| Crystal | Space group | Case | Method | Result |
|---|---|---|---|---|
| orthorhombic RuTeSe | #31 | - | r2SCAN meta-GGA | enthalpy of formation -0.44 eV per atom |
| orthorhombic NiFeB2 | #26 | - | r2SCAN meta-GGA | maximum local magnetic moment 1.89 μB; volume magnetization μ_0M 0.00 T; unsigned degree of spin polarisation at E_F 0.00 %; min(E_non-FM) − E_FM -44 meV per magnetic atom |
| monoclinic Al4BaGeTe8 | #5 | - | r2SCAN meta-GGA | rigidity modulus 12 GPa; E 30 GPa |
| orthorhombic ZnGeN2 | - | temperature: 300 | HSE06 hybrid DFT | phonon thermal conductivity along c at room temperature from Boltzmann transport calculations with the HSE06 hybrid functional 68.18 W/(m·K) |
| triclinic Ga2O2NCl5 | #2 | element: N | the Bethe-Salpeter equation for an X-ray absorption spectrum (on r2SCAN's bands) | BSE absorption cross-section at the first N K-edge peak 15.62 Mb |
| Sr3UO6 | P21/c | - | r2SCAN meta-GGA | crystal density 6.13 g/cm^3; E_compound − E_competing phases 6 meV per atom; cohesion energy 6.14 eV per atom |
| rhombohedral Pt3NiGe4Te4 | #146 | - | r2SCAN+rVV10 | rigidity modulus 72 GPa; E 180 GPa |
| Pr8Ni4O17 | C2 | - | r2SCAN+U | enthalpy of formation -2.85 eV per atom |
| trigonal TaMg2LaN4 | #152 | - | GGA-PBEsol | rigidity modulus 56 GPa; E 142 GPa |
| hexagonal MoB2S4 | #187 | - | r2SCAN+rVV10 | K_0 58 GPa |
| tetragonal SnBeAg2Te4 | #82 | - | HSE06+D3 | theoretical band-gap energy 1.22 eV |
| cubic Co13Ti16 | #217 | double counting: fixed, kelvin: 600, wavelength: 250 | r2SCAN+DMFT at 600 K with a fixed double counting, paramagnetic, from the conductivity under 0.5 eV | effective plasma frequency ω_p from the DMFT optical spectral weight below 0.5 eV 3.48 eV |
| monoclinic Ti2MnCu2O8 | #5 | - | r2SCAN+U | crystal density 4.85 g/cm^3; E_compound − E_competing phases 73 meV per atom |
| monoclinic Cu3TlS2 | #14 | - | r2SCAN meta-GGA | rigidity modulus 15 GPa; E 41 GPa |
| monoclinic Ta4Tl2O11 | #15 | - | HSE06 hybrid DFT | theoretical min. direct gap 3.36 eV |
| Cu9Zn2Si2 | I-43m | (310) surface | r2SCAN meta-GGA | surface energy γ 1.53 J/m² |